First-principles data

According to DFT-r2SCAN, the (1 0 0) surface plane of CuSrBaO₃ (Pmmn, #59) (7.4 Å film) has an electronic DOS in a window of about ±0.2 eV centered on the Fermi energy of 0.198 states/eV per atom, a near-E_F spin polarization of 42.23 % and a maximum atom-resolved spin moment of 0.145 Bohr magnetons.
At the RPBE level, the (100) surface of TiPtSi2 (Pmn21) (4.0 Å film) shows an electronic DOS in a window of about ±0.2 eV centered on the Fermi energy of 0.549 states/eV per atom.
At the DFT-PBE level, the (001) surface of orthorhombic NiGe (Pnma) (11.7 Å film) shows an electronic DOS in a window of about ±0.2 eV centered on the Fermi energy of 0.481 states/eV per atom.
According to DFT-PBE, the (010) surface of PdNiSi2 (Pmc21) (5.8 Å film) has an electronic DOS in a window of about ±0.2 eV centered on the Fermi energy of 0.542 states/eV per atom.
According to DFT-PBEsol, the (112̄0) surface plane of WC-type MoP (11.3 Å film) has an electronic DOS in a window of about ±0.2 eV centered on the Fermi energy of 0.697 states/eV per atom.
At the PBE+rVV10L level, a (100)-oriented film of AlMnGe (about 10 Å thick, with Fe for the outermost Mn) shows an electronic DOS in a window of about ±0.2 eV centered on the Fermi energy of 0.537 states/eV per atom, a near-E_F spin polarization of -19.08 % and a maximum atom-resolved spin moment of 2.353 Bohr magnetons.
At the DFT-PBE level, the (112̄0) surface plane of Mo₂CrVN₄ (P3̄m1, #164) (5.6 Å film) (remark: doubtful) shows an electronic DOS in a window of about ±0.2 eV centered on the Fermi energy of 0.684 states/eV per atom.
At the DFT-PBEsol level, the (1 0 0) surface plane of InPd₂Lu₂ (P4/mbm, #127) (7.5 Å film) (remark: doubtful) shows an electronic DOS in a window of about ±0.2 eV centered on the Fermi energy of 0.613 states/eV per atom.